Calculated properties

Formula & Symmetry & System & Functional & Remark & Result \\
\hline
AlTiCo$_{10}$ & Imm2 & - & r2SCAN & doubtful & average distance from Ti to its 12 nearest neighbors 2.552 Å \\
Al$_{2}$ZnRhSr & I4mm & - & HSE06 & without LO-TO splitting & ω$_{max}$(Γ) 305 1/cm \\
rock-salt ZrN & Fm-3m & +2.4% uniaxial strain along [001] & PBEsol & - & resistivity–mean free path product in the basal plane 6.534 10⁻¹⁶ Ω m²; ρλ along the c-axis 6.898 10⁻¹⁶ Ω m²; strain energy 10.54 meV per atom; σ$_{uniaxial}$ (tensile > 0) 11.37 GPa \\
ZnHf & P4/mmm & - & HSE06 & - & theoretical bandgap 0.0 eV \\